First-principles data

formula  system  theory  remark  result
bare (0001)-oriented ruthenium surface  O atom (in C4CrO4; bonded to C, and to Ru of the surface; O-C 1.21 Å, O-surface Ru 2.24 Å) of reacted Cr(CO)6 (split into C4CrO4 (on Ru) and 2 × CO (on Ru)), coverage 0.99 per nm²  PBEsol ΔSCF on r²SCAN+rVV10 geometries  not checked against measurements; other products may be lower  O 1s core-electron binding energy shift (ΔCEBE) relative to O bound to C in an isolated Cr(CO)6 molecule once the adsorbate-free substrate's work function is added -3.26 eV
amorphous InGaZnO4 generated with a cooling rate of 270 K/ps  O atom (neighbours Ga at 1.86 Å (which has 5 O), Ga at 1.87 Å (3 O), Zn at 1.95 Å (5 O); 3.23 Å from the defect) at an O vacancy (charge 0; the missing O was bonded to 1 In, 2 Ga and 1 Zn; nearest metals Ga at 1.5 Å, Zn at 1.7 Å, Ga at 2.4 Å, In at 2.5 Å and In at 3.5 Å)  HSE06 ΔSCF on r²SCAN geometries  not checked against measurements; a learned potential made the glass  O 1s core-level shift (CLS) from the mean O binding energy in the pristine film 0.02 eV
HfO2 (monoclinic, (001) orientation) on SiO2 (amorphous)  O atom (bonded to 2 Hf at 1.92 to 1.95 Å with an angle of 159°; 2.7 Å from the defect's centre; 0.7 Å into the monoclinic HfO2 from the interface) at an O vacancy with added 2 H (charge 0; 1.2 Å into the monoclinic HfO2 from the interface) in a stack  r²SCAN ΔSCF on HSE06 geometries  atoms' shifts narrowly missed their lab check; one small model of the interface  EB(O 1s) − mean EB(O 1s, interior of defect-free monoclinic HfO2) -0.45 eV
amorphous In-Ga-Zn oxide (In:Ga:Zn = 1:3:2)  O atom (neighbours Ga at 1.85 Å (which has 4 O), Ga at 1.94 Å (4 O), Ga at 1.98 Å (4 O); 2.43 Å from the defect) at an O vacancy (charge +2; the missing O was bonded to 2 In and 1 Ga; nearest metals Ga at 2.0 Å, Ga at 2.4 Å, In at 2.4 Å, In at 3.0 Å and Ga at 3.0 Å)  LAK ΔSCF on r²SCAN geometries  not checked against measurements; a learned potential made the glass; includes a lasting rearrangement of the glass; without the cell's charged background, about 0.2 eV higher per unit of positive charge  O 1s core-level shift (CLS) from the mean O binding energy in the pristine film 0.94 eV